DFT results

The In 3d5/2 core level of CuAu-ordered InGaP2 [P-4m2] was studied in HSE06, where its core-level binding energy referenced to the VBM equals 441.13 eV.

The In 3d core level of In4Te3 [Pnnm] (reference: indium, in space group 139) was studied in r2SCAN, where its core-level binding energy referenced to the VBM equals 444.32 eV, its XPS chemical shift equals 0.42 eV, its ΔBE (initial-state contribution) equals -0.05 eV and its screening contribution to the core-level shift equals 0.47 eV.

Within HSE06, the V 2p3/2 core level of MgVO3 [Cmcm] is found to have a core-level binding energy referenced to the VBM of 513.77 eV.

The Sb 3d core level of Al4SbAs3 [P-43m] (reference: antimony, in space group 166) was studied in r2SCAN, where its core-level binding energy referenced to the VBM equals 526.94 eV, its XPS chemical shift equals -1.26 eV, its ΔBE (initial-state contribution) equals -1.93 eV and its screening contribution to the core-level shift equals 0.67 eV.

The P 2p3/2 core level of monoclinic LaPSe4 [P21/m] was studied in HSE06, where its core-level binding energy referenced to the VBM equals 130.68 eV.

The Ta 4f7/2 core level of rhombohedral Li8TaNb7O24 [R3] was studied in HSE06, where its core-level binding energy referenced to the VBM equals 22.26 eV.

The Ti 2p3/2 core level of LiNbO3-type ZnTiO3 was studied in HSE06, where its core-level binding energy referenced to the VBM equals 455.25 eV.

Within HSE06, the Ti 2p3/2 core level of ZrTiO4 [P2/c] is found to have a core-level binding energy referenced to the VBM of 454.97 eV.